PBEsol (partly with r2SCAN force constants) + T-matrix and Boltzmann transport run on zincblende carborundum, Cu incorporated on the C sublattice, defect conc. 1E20/cm³, zero charge, 3 unpaired e⁻ (remark: the same calculation in r2SCAN missed its lab check; leaves out scattering by the defect's spin or reorientation; may not be converged in the phonon mesh; from a small supercell, whose images affect the defect strongly) finished: lattice thermal conductivity at 300 K (with only the defect's mass change) = 238 W/(m K), lattice thermal conductivity at 300 K (with only the defect's force-constant change) = 225 W/(m K)
HSE06 (partly with r2SCAN force constants) + T-matrix and Boltzmann transport run on IGZO in R3m, No. 160, Mn incorporated on the In sublattice, orientationally averaged, ordered configuration, 1×10²⁰ cm⁻³ defects in the +1 charge state with 3 unpaired electrons each, without scattering by free carriers (remark: the same calculation in r2SCAN missed its lab check on dopants that give free carriers; the defect's scattering is probably a little low; leaves out scattering by the defect's spin or reorientation; the change in the bonds probably reaches beyond the atoms calculated; the real, disordered material conducts heat much less well) finished: lattice thermal conductivity at 300 K (free paths limited by boundaries to 20 nm) = 5.33 W/(m K), lattice thermal conductivity at 300 K (free paths limited by boundaries to 100 nm) = 9.33 W/(m K), lattice thermal conductivity at 300 K (free paths limited by boundaries to 1000 nm) = 15.6 W/(m K)
PBEsol (partly with r2SCAN force constants) + T-matrix and Boltzmann transport run on tetragonal rutile tin(IV) oxide, Ni interstitial, defect charge +2, spin moment 2 μB, concentration 1·10²⁰ cm⁻³, neglecting scattering by free electrons and holes (remark: the same calculation in r2SCAN missed its lab check on dopants that give free carriers; the defect's scattering is probably a little low; leaves out scattering by the defect's spin or reorientation) finished: lattice thermal conductivity at 300 K (perpendicular to c) = 23.7 W/(m K), lattice thermal conductivity at 300 K (along c) = 35.5 W/(m K)
HSE06 (partly with r2SCAN force constants) + T-matrix and Boltzmann transport run on wurtzite AlN in P63mc, Ru on Al's site, charge -2, 3 unpaired electrons, no free-carrier scattering, 1e20 defects/cm³, averaged over directions (remark: the same calculation in r2SCAN missed its lab check on dopants that give free carriers; leaves out scattering by the defect's spin or reorientation) finished: lattice thermal conductivity at 300 K (with only the defect's mass change) = 152 W/(m K)
PBEsol (partly with r2SCAN force constants) + T-matrix and Boltzmann transport run on cubic zinc monoselenide, Ga incorporated on the Zn sublattice, charge state +1, free-carrier scattering neglected, defect concentration 1 × 10²⁰ cm⁻³ (remark: the same calculation in r2SCAN missed its lab check on dopants that give free carriers; the defect's scattering is probably a little low) finished: lattice thermal conductivity at 300 K (free paths limited by boundaries to 20 nm) = 3.65 W/(m K), lattice thermal conductivity at 300 K (free paths limited by boundaries to 100 nm) = 7.34 W/(m K), lattice thermal conductivity at 300 K (free paths limited by boundaries to 1000 nm) = 13.0 W/(m K)
PBEsol (partly with r2SCAN force constants) + T-matrix and Boltzmann transport run on BN in F-43m, interstitial Si, charge +2, no free-carrier scattering (remark: the same calculation in r2SCAN missed its lab check on dopants that give free carriers; the defect's scattering is probably a little low; from a small supercell, whose images affect the defect strongly) finished: lattice thermal conductivity at 300 K (1e17 defects/cm³) = 862 W/(m K), lattice thermal conductivity at 300 K (1e18 defects/cm³) = 811 W/(m K), lattice thermal conductivity at 300 K (1e19 defects/cm³) = 575 W/(m K), lattice thermal conductivity at 300 K (1e20 defects/cm³) = 229 W/(m K)
PBEsol (partly with r2SCAN force constants) + T-matrix and Boltzmann transport run on bixbyite diindium trioxide, Li incorporated on the In sublattice, In site of C2 symmetry, charge state +1, 1 unpaired electrons, carrier scattering excluded, 1×10^20 cm^-3 defects (remark: the same calculation in r2SCAN missed its lab check on dopants that give free carriers; leaves out scattering by the defect's spin or reorientation) finished: lattice thermal conductivity at 300 K (with only the defect's mass change) = 12.2 W/(m K)
HSE06 (partly with r2SCAN force constants) + T-matrix and Boltzmann transport run on alpha-germanium, Mn at a substitutional site, defect conc. 1E20/cm³, zero charge, 3 unpaired e⁻ (remark: the same calculation in r2SCAN missed its lab check; leaves out scattering by the defect's spin or reorientation; from a small supercell, whose images affect the defect strongly) finished: lattice thermal conductivity at 300 K (free paths limited by boundaries to 20 nm) = 6.39 W/(m K), lattice thermal conductivity at 300 K (free paths limited by boundaries to 100 nm) = 11.4 W/(m K), lattice thermal conductivity at 300 K (free paths limited by boundaries to 1000 nm) = 17.5 W/(m K)
HSE06 (partly with r2SCAN force constants) + T-matrix and Boltzmann transport run on beta-gallium sesquioxide, Ba incorporated on the Ga sublattice, Ga tetrahedral site, q = -1, defect density 1e20 cm⁻³, without phonon–carrier scattering, orientation-averaged (remark: the same calculation in r2SCAN missed its lab check on dopants that give free carriers) finished: lattice thermal conductivity at 300 K (with only the defect's mass change) = 15.1 W/(m K)
r2SCAN + T-matrix and Boltzmann transport run on sapphire (aluminum(III) oxide), Fe interstitial, 1×10²⁰ defects per cm³ in the +3 charge state, 1 unpaired spin each, without phonon-carrier scattering, isotropic average (remark: this method missed its lab check on dopants that give free carriers; the defect's scattering is probably a little low; leaves out scattering by the defect's spin or reorientation) finished: lattice thermal conductivity at 300 K (free paths limited by boundaries to 20 nm) = 10.0 W/(m K), lattice thermal conductivity at 300 K (free paths limited by boundaries to 100 nm) = 15.7 W/(m K), lattice thermal conductivity at 300 K (free paths limited by boundaries to 1000 nm) = 23.3 W/(m K)
PBEsol (partly with r2SCAN force constants) + T-matrix and Boltzmann transport run on diamond (carbon), Sr at a substitutional site, charge state +1, 3 unpaired electrons, free-carrier scattering neglected (remark: the same calculation in r2SCAN missed its lab check on dopants that give free carriers; leaves out scattering by the defect's spin or reorientation; rough, as it's largely extrapolated to long waves; from a small supercell, whose images affect the defect strongly) finished: lattice thermal conductivity at 300 K (1e21 defects/cm³) = 92.6 W/(m K)
PBEsol (partly with r2SCAN force constants) + T-matrix and Boltzmann transport run on wurtzite zinc monoxide in P6₃mc, No. 186, B incorporated on the O sublattice, orientationally averaged, +3 charge state, B displaced on relaxation into an interstitial–vacancy-like pair, without phonon–carrier scattering (remark: the same calculation in r2SCAN missed its lab check on dopants that give free carriers; the defect's scattering is probably a little low; from a small supercell, whose images affect the defect strongly; the force constants are rough) finished: lattice thermal conductivity at 300 K (1e17 defects/cm³) = 46.2 W/(m K), lattice thermal conductivity at 300 K (1e18 defects/cm³) = 44.9 W/(m K), lattice thermal conductivity at 300 K (1e19 defects/cm³) = 36.6 W/(m K), lattice thermal conductivity at 300 K (1e20 defects/cm³) = 18.3 W/(m K), lattice thermal conductivity at 300 K (1e21 defects/cm³) = 6.07 W/(m K)
HSE06 (partly with r2SCAN force constants) + T-matrix and Boltzmann transport run on ZnTe in F-43m, C on Te's site, charge -2, no free-carrier scattering, 1e20 defects/cm³ (remark: the same calculation in r2SCAN missed its lab check on dopants that give free carriers) finished: lattice thermal conductivity at 300 K (with only the defect's mass change) = 14.5 W/(m K)
PBEsol (partly with r2SCAN force constants) + T-matrix and Boltzmann transport run on zincblende boron monophosphide in F4̄3m, No. 216, Cl interstitial, charge state +1, free-carrier scattering neglected, defect concentration 1 × 10²⁰ cm⁻³ (remark: the same calculation in r2SCAN missed its lab check on dopants that give free carriers; from a small supercell, whose images affect the defect strongly) finished: lattice thermal conductivity at 300 K (with only the defect's force-constant change, as if it had no mass) = 248 W/(m K)
PBEsol (partly with r2SCAN force constants) + T-matrix and Boltzmann transport run on zincblende gallium(III) antimonide, Sn incorporated on the Sb sublattice, charge state -1, free-carrier scattering neglected, defect concentration 1 × 10²⁰ cm⁻³ (remark: the same calculation in r2SCAN missed its lab check on dopants that give free carriers; the host's gap nearly or wholly closes in this functional) finished: lattice thermal conductivity at 300 K (with only the defect's mass change) = 29.9 W/(m K)
HSE06 (partly with r2SCAN force constants) + T-matrix and Boltzmann transport run on m-hafnium(IV) oxide, As incorporated on the O sublattice, O site with CN = 3, charge q = +1, As off-site after optimization, akin to a close interstitial–vacancy pair, carrier scattering excluded, defect conc. 1E20/cm³, directional avg. (remark: the same calculation in r2SCAN missed its lab check on dopants that give free carriers; the host's anharmonic force constants fit less well than usual) finished: lattice thermal conductivity at 300 K (with only the defect's mass change) = 12.5 W/(m K)